First-principles data

NbPtCu2 (space group P4/mmm) by SevenNet-l3i5 (machine-learned potential) (remark: doubtful: it relaxed to a cell whose proportions differ from the given one's by over 8%) => mean atomic volume 14.7 Å^3/atom
rubidium gallium bromide Rb<sub>4</sub>GaBr<sub>5</sub> (space group No. 79) by DFT (PBEsol) => electron band mass 0.70 mₑ
Pb<sub>3</sub>S<sub>4</sub>Sb<sub>2</sub>Te<sub>2</sub> (space group No. 166) by DFT-LDA => B<sub>0</sub> 49 GPa
CaCu4Sb2 (space group R-3m) by r²SCAN+SOC => calculated VBM–CBM gap 0.00 eV
scandium gallium aluminum antimonide ScGa<sub>4</sub>AlSb<sub>6</sub> (space group No. 156) by HISS+SOC => calculated VBM–CBM gap 0.87 eV
ordered Ga<sub>0.125</sub>Al<sub>0.875</sub>Sb (space group No. 156) by PET-OMAD-S (machine-learned potential) => lowest zone-center optical phonon frequency (negative if imaginary) 24.20 1/cm, average lattice thermal conductivity at room temperature 22.66 W m⁻¹ K⁻¹, phonon thermal conductivity κ<sub>ph</sub> in the plane normal to c at room temperature 24.39 W m⁻¹ K⁻¹, c-axis κ<sub>lat</sub> at room temperature 19.21 W m⁻¹ K⁻¹, κ<sub>l</sub>,avg (300 K, no isotope scattering) 23.00 W m⁻¹ K⁻¹
Rb2AsCl5 (space group I4mm) by vdW-DF-cx => mean atomic volume 30.5 Å^3/atom
cesium mercury gallium selenide CsHg<sub>2</sub>GaSe<sub>4</sub> (space group No. 23) by r²SCAN+D3(BJ)-ATM (remark: without LO-TO splitting) => highest optical phonon frequency at Γ 247 1/cm